With HSE06 on r2SCAN+rVV10 geometries, we obtain for the HfSe2(1L)/In2Te3(1L) stack (polar In2Te3, α-In2Se3 prototype) (2×2 top layer, 30° interlayer rotation, √3×√3 polar bottom layer strained to fit, its intrinsic dipole pointing to HfSe2 above its fourfold side) (remark: not checked against measurements) a valence band maximum of HfSe2 relative to that of the polar layer of -1.101 eV, a valence band edge Ev of HfSe2 referenced to the vacuum level beneath the polar layer of -7.077 eV, a CBM of HfSe2 relative to the CBM of the polar layer of -1.107 eV and an ECB of HfSe2 on the vacuum scale (zero in the vacuum beneath the polar layer) of -5.801 eV.
Calculations on monolayer SnSe2 on a polar monolayer of CuBiP2Se6 (√3×√3 on 1×1 cells, rotated by 30°, the polar layer strained to fit, the polar layer's dipole away from SnSe2, which lies on its side without the Cu) with optB86b-vdW (remark: not checked against measurements) yield a valence band maximum of SnSe2 relative to that of the polar layer of -0.022 eV, a valence band edge Ev of SnSe2 referenced to the vacuum level beneath the polar layer of -5.643 eV, a CBM of SnSe2 relative to the CBM of the polar layer of -0.286 eV and an ECB of SnSe2 on the vacuum scale (zero in the vacuum beneath the polar layer) of -4.856 eV.
With rev-vdW-DF2 with spin-orbit coupling, we obtain for monolayer H-WTe2 on a polar monolayer of CuInP2S6 (√3×√3 on 1×1 cells, rotated by 30°, the polar layer strained to fit, the polar layer's dipole towards H-WTe2, which lies on its side with the Cu) (remark: not checked against measurements) a valence band offset (H-WTe2's edge minus the polar layer's) of 1.252 eV, a valence band edge of H-WTe2 relative to the vacuum below the polar layer of -5.241 eV, a conduction band offset (H-WTe2's edge minus the polar layer's) of 0.297 eV and a conduction band edge of H-WTe2 relative to the vacuum below the polar layer of -4.433 eV.